DFT results

Compound  Symmetry  Functional  ΔHf [eV atom⁻¹]
CsTiOF3  P-62m  r2SCAN+rVV10  -3.47